{"compound": "8H-silicon carbide", "system": "-1.6% (11-20) biaxial strain", "method": "mBJ", "computed Eg [eV]": 2.53, "experiment": "unstrained SiC (8H, P63mc): band gap 2.86 eV (indirect, exciton gap)"}
{"compound": "MgZrCu", "space_group": "P4/nmm", "method": "DFT-HSE06", "computed Eg [eV]": 0.00}
{"compound": "TiPt3S3Te4Se", "space_group": "Cm", "system": "+2.4% biaxial strain in the (100) plane", "method": "TM", "computed Eg [eV]": 0.00}
{"compound": "Cu2ZnGeSTe3", "space_group": "Cm", "system": "+2.4% (001) biaxial strain", "method": "EV93", "computed Eg [eV]": 0.00}
{"compound": "TiMnO4", "space_group": "P21/c", "system": "-2% (001) biaxial strain", "method": "DFT-HSE06", "computed Eg [eV]": 2.21}
{"compound": "fluorine", "space_group": "R-3m", "system": "2 GPa", "method": "DD-RSH-CAM", "computed Eg [eV]": 12.98}
{"compound": "CsRbNbCl4Br2", "space_group": "I-4m2", "method": "DFT (LDA)", "computed Eg [eV]": 0.00}
{"compound": "CoNi4Ru2Al4", "space_group": "P3m1", "system": "+2.25% shear strain between [11-20] and [1-100]", "method": "DFT-HSE06", "computed Eg [eV]": 0.00}
{"compound": "TaCo2Cu", "space_group": "Fm-3m", "method": "DFT-HSE06", "computed Eg [eV]": 0.00}
{"compound": "Sn3SeTe2", "space_group": "P3m1", "system": "P3m1 order with 33% unlike pairs", "method": "DFT-PBEsol", "computed Eg [eV]": 0.00}
{"compound": "ZrSeTe", "space_group": "P21/m", "method": "r2SCAN+rVV10", "computed Eg [eV]": 0.00}
{"compound": "BaLa2Ir", "space_group": "R-3m", "system": "-1% (0001) biaxial strain", "method": "DFT-HSE06", "computed Eg [eV]": 0.00}
{"compound": "TaIr", "space_group": "Pnma", "system": "keeping the TaCo lattice", "method": "BEEF-vdW", "computed Eg [eV]": 0.00}
{"compound": "Cs2CdZnF6", "space_group": "I4/mmm", "method": "DFT-HSE06", "computed Eg [eV]": 5.63}
{"compound": "lanthanum yttrium oxide", "space_group": "R3", "method": "DFT-HSE06", "remark": "doubtful: a label or description may not fit the structure that was computed", "computed Eg [eV]": 5.55}
{"compound": "Zr2VN3", "space_group": "Immm", "system": "+1% uniaxial strain along [100], other dimensions held", "method": "DFT (LDA)", "computed Eg [eV]": 0.00}
{"compound": "C5H4N2O3Se2", "space_group": "P-1", "system": "keeping the C5H4N2O3S2 lattice", "method": "r2SCAN+D3(BJ)-ATM", "computed Eg [eV]": 2.16}
{"compound": "Zn2Al", "space_group": "C2/c", "system": "keeping the Ag2Al lattice", "method": "DFT-r2SCAN", "computed Eg [eV]": 0.00}
{"compound": "A-type yttria", "space_group": "P-3m1", "system": "uniaxially strained by -1.2% along [1-100]", "method": "PBEsol0", "computed Eg [eV]": 6.44, "experiment": "unstrained Y2O3 (Ia-3): band gap 5.6 eV (approximate)"}
{"compound": "SrAuSn2", "space_group": "Cmcm", "system": "uniaxially strained by -2% along [100]", "method": "DFT-PBEsol", "computed Eg [eV]": 0.00}
{"compound": "W3Pt", "space_group": "Pm-3n", "method": "rSCAN", "computed Eg [eV]": 0.00}
{"compound": "KAlSeTe", "space_group": "P2221", "method": "DSH", "computed Eg [eV]": 3.54}
{"compound": "YRu3AlP", "space_group": "P-6m2", "method": "HSEsol", "computed Eg [eV]": 0.00}
{"compound": "MgBeSe2", "space_group": "P3m1", "method": "DFT-PBEsol", "computed Eg [eV]": 2.55}